1. bare monoclinic ZrO2(-111), ordered monolayer of the carboxylic acid C12H24O2 (R-COOH → RCOO* + H*, R = undecyl, H* on a surface anion), 2.25 molecules per nm², 1 per cell: r2SCAN+rVV10 on rev-vdW-DF2 geometries (remark: not checked against measurements) reaction energy per molecule relative to the uncoated surface and gas-phase molecules (negative = favorable) -3.34 eV
2. bare SnO$_{2}$(110) in the rutile structure, ordered monolayer of the phosphonic acid C6H6F9O3P (R-PO(OH)2 → RPO3H* + H*, R = 1H,1H,2H,2H-perfluorohexyl, H* on a surface anion), 3.11 molecules per nm², 2 per cell: r2SCAN+rVV10 on rev-vdW-DF2 geometries (remark: not checked against measurements; sensitive to the slab's thickness; a proton has passed between the heads, so the equation gives their average form) reaction energy per molecule relative to the uncoated surface and gas-phase molecules (negative = favorable) -4.17 eV